Computed values

Pb2AlSbO6 (space group P4/mmm) by MACE-MPA-0 (machine-learned potential) → single-crystal elastic constant C44 99.23 GPa
rock-salt VC (space group Fm-3m, no. 225) by r2SCAN → single-crystal elastic constant C44 214.1 GPa, Voigt-Reuss-Hill Poisson ratio ν_VRH 0.210, polycrystalline P-wave velocity 10.38 km/s, shear sound speed (polycrystalline) 6.289 km/s, Debye temperature (elastic) 997.6 K; vs experiment: Poisson's ratio = 0.22 (cubic)
Li2CdPb (space group Fm-3m, no. 225) by PBEsol → single-crystal elastic constant C44 34.90 GPa, Voigt-Reuss-Hill Poisson ratio ν_VRH 0.286
YScInN3 (space group P3m1) by PET-OMat-S (machine-learned potential) → single-crystal elastic constant C44 75.50 GPa
Mg5Zn2O7 (space group I4/mmm) by SevenNet-l3i5 (machine-learned potential) → single-crystal elastic constant C44 101.3 GPa
TlSbTe2 (space group R-3m, no. 166) by PET-OMat-S (machine-learned potential) → single-crystal elastic constant C44 19.44 GPa, Voigt-Reuss-Hill Poisson ratio ν_VRH 0.299, polycrystalline P-wave velocity 2.561 km/s, shear sound speed (polycrystalline) 1.371 km/s, Debye temperature (elastic) 139.4 K
ordered Hg0.5Zn0.5Te (space group P6_3mc, no. 186) by PBEsol → single-crystal elastic constant C44 15.54 GPa, Voigt-Reuss-Hill Poisson ratio ν_VRH 0.328, polycrystalline P-wave velocity 3.123 km/s, shear sound speed (polycrystalline) 1.581 km/s, Debye temperature (elastic) 167.8 K
ordered Hg0.5Zn0.5S (space group P6_3mc, no. 186) by vdW-DF2 → single-crystal elastic constant C44 15.80 GPa, Voigt-Reuss-Hill Poisson ratio ν_VRH 0.341, polycrystalline P-wave velocity 3.681 km/s, shear sound speed (polycrystalline) 1.808 km/s, Debye temperature (elastic) 204.2 K
BaAlGaO3Cl2 (space group P-62c, no. 190) by SevenNet-0 (machine-learned potential) → single-crystal elastic constant C44 13.50 GPa, Voigt-Reuss-Hill Poisson ratio ν_VRH 0.257, polycrystalline P-wave velocity 4.273 km/s, shear sound speed (polycrystalline) 2.444 km/s, Debye temperature (elastic) 310.3 K
MgTiInC (space group P-6m2, no. 187) by SevenNet-l3i5 (machine-learned potential) → single-crystal elastic constant C44 12.95 GPa, Voigt-Reuss-Hill Poisson ratio ν_VRH 0.323, polycrystalline P-wave velocity 4.668 km/s, shear sound speed (polycrystalline) 2.389 km/s, Debye temperature (elastic) 312.2 K
Ta2CoCu (space group P4/mmm, no. 123) by EAM (force field) (remark: doubtful: it relaxed to a cell whose proportions differ from the given one's by over 8%) → single-crystal elastic constant C44 117.9 GPa, Voigt-Reuss-Hill Poisson ratio ν_VRH 0.357, polycrystalline P-wave velocity 3.648 km/s, shear sound speed (polycrystalline) 1.718 km/s, Debye temperature (elastic) 238.3 K
GaAl2As3 (space group I-4m2, no. 119), constrained to the GaAl2P3 lattice by PET-OMat-S (machine-learned potential) → single-crystal elastic constant C44 51.38 GPa
PbFe2ZrO6 (space group R3, no. 146) by PET-OMat-S (machine-learned potential) → single-crystal elastic constant C44 43.36 GPa, Voigt-Reuss-Hill Poisson ratio ν_VRH 0.321, polycrystalline P-wave velocity 5.480 km/s, shear sound speed (polycrystalline) 2.812 km/s, Debye temperature (elastic) 404.1 K
BaCaNb2O6 (space group P4/mmm, no. 123) by SevenNet-l3i5 (machine-learned potential) → single-crystal elastic constant C44 36.36 GPa, Voigt-Reuss-Hill Poisson ratio ν_VRH 0.335, polycrystalline P-wave velocity 6.742 km/s, shear sound speed (polycrystalline) 3.356 km/s, Debye temperature (elastic) 467.3 K
ScGaAl2N4 (space group P4mm, no. 99) by PET-OMat-S (machine-learned potential) → single-crystal elastic constant C44 189.9 GPa, Voigt-Reuss-Hill Poisson ratio ν_VRH 0.206, polycrystalline P-wave velocity 9.277 km/s, shear sound speed (polycrystalline) 5.644 km/s, Debye temperature (elastic) 871.5 K
InGaSSe (space group P-6m2, no. 187) by PET-OMat-S+D3(BJ) (machine-learned potential) → single-crystal elastic constant C44 8.53 GPa, Voigt-Reuss-Hill Poisson ratio ν_VRH 0.269
ordered Ga0.5Al0.5P (space group P3m1, no. 156) by GFN1-xTB (tight binding) → single-crystal elastic constant C44 30.30 GPa, Voigt-Reuss-Hill Poisson ratio ν_VRH 0.270, Vickers hardness predicted by an empirical model 5.649 GPa, polycrystalline P-wave velocity 6.284 km/s, shear sound speed (polycrystalline) 3.529 km/s, Debye temperature (elastic) 417.7 K
wurtzite CdO by LDA → single-crystal elastic constant C44 16.47 GPa, Voigt-Reuss-Hill Poisson ratio ν_VRH 0.435, polycrystalline P-wave velocity 4.400 km/s, shear sound speed (polycrystalline) 1.490 km/s, Debye temperature (elastic) 201.0 K; vs experiment: CdO (NaCl type, Fm-3m): Debye temperature = 255 K (298 K, diffraction, X-ray Debye-Waller factors)
Co2NiGe6 (space group P-3m1, no. 164) by PET-OMat-S (machine-learned potential) → single-crystal elastic constant C44 40.45 GPa
Co3NiGeSi3 (space group R3) by GFN1-xTB (tight binding) → single-crystal elastic constant C44 64.99 GPa, Voigt-Reuss-Hill Poisson ratio ν_VRH 0.337, polycrystalline P-wave velocity 5.941 km/s, shear sound speed (polycrystalline) 2.945 km/s, Debye temperature (elastic) 433.1 K
InGaSeTe (space group R3m, no. 160) by PBE+D3(BJ) (remark: doubtful) → single-crystal elastic constant C44 12.56 GPa, Voigt-Reuss-Hill Poisson ratio ν_VRH 0.243
Mg2Ag3Zn (space group R-3m, no. 166) by MACE-MPA-0 (machine-learned potential) → single-crystal elastic constant C44 24.80 GPa
ordered MgS0.25Te0.75 (space group P-4m2, no. 115) by PET-MAD-S 1.6 (machine-learned potential) → single-crystal elastic constant C44 19.68 GPa, Voigt-Reuss-Hill Poisson ratio ν_VRH 0.339, polycrystalline P-wave velocity 4.094 km/s, shear sound speed (polycrystalline) 2.021 km/s, Debye temperature (elastic) 216.0 K
fluorite-type PtGa2 by PBE → single-crystal elastic constant C44 24.66 GPa
In4Ga3As7 (space group R3m, no. 160), R3m configuration, 29% heteroatomic pairs by SevenNet-l3i5 (machine-learned potential) → single-crystal elastic constant C44 21.67 GPa
YGe2NbO8 (space group I-4) by SevenNet-l3i5 (machine-learned potential) → single-crystal elastic constant C44 44.15 GPa, Voigt-Reuss-Hill Poisson ratio ν_VRH 0.345, polycrystalline P-wave velocity 6.912 km/s, shear sound speed (polycrystalline) 3.363 km/s, Debye temperature (elastic) 505.8 K
InGaSe3 (space group P6_3/mmc, no. 194) by r2SCAN → single-crystal elastic constant C44 31.43 GPa, Voigt-Reuss-Hill Poisson ratio ν_VRH 0.351, polycrystalline P-wave velocity 4.062 km/s, shear sound speed (polycrystalline) 1.944 km/s, Debye temperature (elastic) 222.9 K
Ag2Sn3 (space group P-3m1) by PET-OMat-S (machine-learned potential) (remark: doubtful: it relaxed to a cell whose proportions differ from the given one's by over 8%) → single-crystal elastic constant C44 8.18 GPa, Voigt-Reuss-Hill Poisson ratio ν_VRH 0.439, polycrystalline P-wave velocity 2.681 km/s, shear sound speed (polycrystalline) 0.887 km/s, Debye temperature (elastic) 102.7 K
Ta2VN3 (space group R32, no. 155) by LDA → single-crystal elastic constant C44 264.6 GPa, Voigt-Reuss-Hill Poisson ratio ν_VRH 0.222, polycrystalline P-wave velocity 7.466 km/s, shear sound speed (polycrystalline) 4.465 km/s, Debye temperature (elastic) 688.4 K
MnCo4Ni3 (space group P-4m2) by MACE-MPA-0 (machine-learned potential) → single-crystal elastic constant C44 135.4 GPa
diamond-structure Pb by r2SCAN+rVV10 → single-crystal elastic constant C44 13.72 GPa, Voigt-Reuss-Hill Poisson ratio ν_VRH 0.363, polycrystalline P-wave velocity 2.308 km/s, shear sound speed (polycrystalline) 1.069 km/s, Debye temperature (elastic) 104.1 K; vs experiment: Pb (Fm-3m): Poisson's ratio = 0.45 (298 K), longitudinal speed of sound = 1.96 km/s (298 K), transverse speed of sound = 700 m/s (293 K); Pb (fcc, Fm-3m): Debye temperature = 88 K
Sr2HfCrO6 (space group P4/mmm) by PET-OMat-S (machine-learned potential) → single-crystal elastic constant C44 86.91 GPa, Voigt-Reuss-Hill Poisson ratio ν_VRH 0.254, polycrystalline P-wave velocity 6.619 km/s, shear sound speed (polycrystalline) 3.800 km/s, Debye temperature (elastic) 534.3 K